Calculated properties

rev-vdW-DF2 predicts that the reaction CCHCH2O* + O* → CCHCHO* + OH* on Co(0001) (remark: not checked against measurements) has a reaction energy E_rxn, non-interacting separate adsorbates of 0.08 eV.
rev-vdW-DF2//r2SCAN+rVV10 predicts that the reaction SiCl2(g) → SiCl2* (addition to dangling bonds; the Si atom bridges the two sites) at the two atoms of one dimer (bare Si and bare Si) on Si(001)-(2×1) with all other surface sites capped by H (lateral cell area of 2.36 nm²) (remark: not checked against measurements) has a reaction energy relative to the separated reactants of -2.38 eV.
rev-vdW-DF2 predicts that the reaction Mo(CH2CHCH2)Cp(CO)2* + H* → MoCp(CO)2* + CH3CHCH2* on Mo(111) (remark: this method puts whole depositions too far uphill) has a reaction energy E_rxn, non-interacting separate adsorbates of -1.33 eV.
rev-vdW-DF2//r2SCAN+rVV10 gives the etch step *OH + *OH → *O + H2O(g) (H2O forming from OH and a neighbouring OH; once the site has reacted with 2 HCl) on bare (001) face of tetragonal-phase SrTiO3, terminated by a SrO plane (A = 1.21 nm² per surface cell) (remark: not checked against measurements; the initial surface may have a lower form) an overall reaction energy to the desorbed products of 1.37 eV.
r2SCAN+rVV10//rev-vdW-DF2 predicts that CH3C(C)(CH3)NH2* → CH3C(C)CH3* + NH2* on Ru(0001) (remark: not checked against measurements) has a reaction energy E_rxn, non-interacting separate adsorbates of -0.44 eV.
r2SCAN+rVV10//rev-vdW-DF2 gives the reaction SiIN(CH3)2* → SiN(CH3)2* + I* on Si/Ti-terminated C54-TiSi2(131) (axes a < b < c) (remark: not checked against measurements; a bond is so stretched that an adsorbate may be little more than its pieces) a reaction energy E_rxn, non-interacting separate adsorbates of -0.31 eV.
PBE0-D3(BJ) on r2SCAN+rVV10 geometries gives the reaction La-O + H2O → La-OH + H-O of one molecule with one La-O bond in LaAlO3 in the amorphous state (at a representative 2.67 Å La–O bond, with the attacked La coordinated by 7 O, and the leaving O by 1 Al and 3 La at 100°, 102° and 103° to that bond) (remark: the same calculation in r2SCAN+rVV10 missed its lab check on reaction energies; a learned potential made the glass; other bonds change too; the search is unsure in glasses with a metal; the molecule falls apart with no barrier; includes a lasting rearrangement of the glass) a Δ_rE relative to the infinitely separated molecule and glass, negative if exoergic of -0.23 eV.
RPBE//rev-vdW-DF2 gives Al(C2H5)F* dissociation to Al(C2H5)* + F* on the RhAl(110) surface exposing both Al and Rh (remark: this method puts whole depositions too far uphill) a reaction energy E_rxn, non-interacting separate adsorbates of 0.57 eV.
HSE06-D3(BJ)//r2SCAN+rVV10 gives the reaction [C2H3O2]* + HfCl4 → Cl* + [C2H3O2]HfCl3* at a full inhibitor layer of acetic acid (bound by AcOH + OH* → C2H3O2* + H2O; 4.1 per nm²), less one molecule per cell, on amorphous MoO3 with an OH density of 4.1 nm⁻², as a model of native Mo oxide (slab cell with a surface area of 1.46 nm²) (remark: not checked against measurements; a structure isn't fully relaxed; one patch of a glass that a learned potential made; other bonds change too; the reference layer relaxed to a lower form) an energy change of reaction from isolated reactants to adsorbed products of -1.26 eV.
rev-vdW-DF2//r2SCAN+rVV10 predicts that the reaction Ga(CH3)2* + H* → GaCH3* + CH4(g) (elimination from an adsorbed fragment; the group's CH3 leaves with the other site's H) at neighbouring atoms of two dimers in one row (Ge-Ga(CH3)2 and Ge-H) on Ge(001)-(2×1) with all other surface sites capped by H (lateral cell area of 2.56 nm²) (remark: not checked against measurements) has a reaction energy ΔE_r to the isolated products of -0.05 eV, an energy change of reaction up to the adsorbed products of -0.04 eV and an E_des of the gaseous product of -0.01 eV.
rev-vdW-DF2//r2SCAN+rVV10 predicts that the reaction [C2H5O]* + Hf(OtBu)4 → OtBu* + [C2H5O]Hf(OtBu)3 (Hf(OtBu)4 = tetrakis(tert-butoxo)hafnium) at a full inhibitor layer of ethanol (bound by EtOH + OH* → C2H5O* + H2O; 5.9 per nm²) on amorphous HfO2 with 6.7 OH per nm² (1.19 nm² cell) (remark: not checked against measurements; one patch of a glass that a learned potential made; the separated products may be too high) has a reaction energy to the fully separated products, referenced to the separated reactants of 0.59 eV.
optB88-vdW//rev-vdW-DF2 predicts that the reaction cyclo[CH2CHCHCHCHCH]* → C6H6* + H* on Rh(111) (remark: not checked against measurements) has a reaction energy E_rxn, non-interacting separate adsorbates of -0.53 eV.
r2SCAN+rVV10 gives the reaction Cl* + BuSH → SBu* + HCl (BuSH = butanethiol) on α-cristobalite SiO2(101) with 4.9 Cl per nm² (1.63 nm² cell) (remark: not checked against measurements) an energy change of reaction from isolated reactants to adsorbed products of -0.09 eV, a reaction energy to the fully separated products, referenced to the separated reactants of 0.24 eV and a product desorption energy of 0.33 eV.
ωB97M-V//r2SCAN+rVV10 gives the reaction O-H* + HfCp2Me2 → O-Hf(C5H5)Me2* + CpH (HfCp2Me2 = bis(cyclopentadienyl)dimethylhafnium) on hydroxylated monoclinic ZrO2(-111), with 4.5 bridging OH per nm² (1.33 nm² cell) (remark: not checked against measurements) an energy change of reaction from isolated reactants to adsorbed products of -1.20 eV, a reaction energy to the fully separated products, referenced to the separated reactants of -0.54 eV, a ΔE_r for non-interacting reactants going to non-interacting products, with the surface annealed of -0.73 eV and a product desorption energy of 0.66 eV.
rev-vdW-DF2 predicts that the loss of one O atom from adsorbed CF2O to the Ir(211) surface, leaving CF2* and O* (remark: not checked against measurements) has a reaction energy E_rxn, non-interacting separate adsorbates of -0.56 eV.
r2SCAN+rVV10 gives the reaction Ru(PhEt)(Et-chd) → Ru(PhEt)* + Et-chd* (Ru(PhEt)(Et-chd) = (1-ethyl-1,4-cyclohexadiene)(ethylbenzene)ruthenium) at a full inhibitor layer of acetic acid (bound by AcOH → C2H3O2* + ½ H2; 5.6 per nm²), less one molecule per cell, on TiN(100) (clean surface) (slab cell with a surface area of 1.78 nm²) (remark: not checked against measurements) an energy change of reaction from isolated reactants to adsorbed products of -0.96 eV.